We ran DFT-PBEsol on the (0001) surface of α-Al2O3 (R-3c) (8.7 Å film) (remark: doubtful: it includes the strain energy of another functional's geometry) and found that its surface energy is 1.97 J/m2. As measured, Al2O3 (R-3c) has a mean surface energy of 1 J/m² (from equilibrium with liquid nickel, sessile drop).
We ran DFT-PBEsol on monoclinic TiNbGe2Si2 (100) (C2) (4.3 Å film) and found that its surface energy is 1.63 J/m2.
When trigonal Ga2AlSb3 (11-20) (P3m1) (6.6 Å film) is calculated with PET-OMat-S+D3(BJ) (machine-learned potential), the surface energy is 0.71 J/m2.
When L12 VPt3 (111) (8.9 Å film) is calculated with DFT-PBEsol, the surface energy is 2.01 J/m2.
When the (010) surface of TiWAl4 (Amm2) (7.6 Å film) is calculated with DFT-PBEsol, the surface energy is 1.91 J/m2.
When trigonal CaCdZnSb2 (11-20) (P3m1) (9.1 Å film) is calculated with PET-MAD-S 1.6 (machine-learned potential), the surface energy is 0.57 J/m2.
We ran DFT-PBEsol on tetragonal Li2AgSn2 (001) (I41/amd) (19.8 Å film) and found that its surface energy is 1.10 J/m2.
When monoclinic CdZnSe2 (010) (Cm) (8.3 Å film) is calculated with PET-OMAD-S+D3(BJ) (machine-learned potential), the surface energy is 0.54 J/m2.
When tetragonal Mg3ZnS4 (110) (P4/mmm) (7.6 Å film) is calculated with RPBE (remark: doubtful: it includes the strain energy of another functional's geometry), the surface energy is 0.28 J/m2.
We ran DFT-PBEsol on orthorhombic Na2Se3 (110) (Cmc21) (17.3 Å film) and found that its surface energy is 0.22 J/m2.
When orthorhombic MoGeSi (001) (Cmcm) (7.0 Å film) is calculated with MACE-MPA-0 (machine-learned potential), the surface energy is 1.57 J/m2.
When ε-Cu3Sn (100) (Pmmn) (8.5 Å film) is calculated with MACE-MPA-0 (machine-learned potential), the surface energy is 0.80 J/m2.